Simulation summary

clean W(110) surface, reaction HfCp(NMe2)3 → C11H22HfN3* + H* (by C-H scission; HfCp(NMe2)3 = (cyclopentadienyl)tris(dimethylamido)hafnium) at a full inhibitor layer of methanethiol (bound by MeSH → CH3S* + ½ H2; 8.1 per nm²), 1.48 nm² slab cell, gas phase at 10 Pa
functional: transition-state theory on optB88-vdW//r2SCAN+rVV10
remark: not checked against measurements; a product has no bond to the surface, and might desorb; with estimated vibrations
base-10 logarithm of the reverse rate coefficient in s⁻¹ at 250 °C: -4.3